DFT results

Calculations on Cl at the asymmetric 52.2° grain boundary (3 -4 0)/(2 -11 10) (Σ75) in fcc Cu (lowest arrangement found, 8.34 solute atoms per nm²) with r2SCAN (remark: the solute changed the boundary's structure) yield a shortest chlorine-copper distance of 2.22 Å, a mean QTAIM charge of the Cl solute atoms of -0.56 e and a mean Voronoi cell volume of solute Cl of 19.1 Å3.
With r2SCAN+rVV10//rev-vdW-DF2, we obtain for the reaction Ir(acac)(CO)* → Ir(acac)* + CO* on Ir(111) (acac: acetylacetonate) (remark: the same calculation in rev-vdW-DF2 missed its lab check) a forward activation barrier from the adsorbed reactant of 0.22 eV.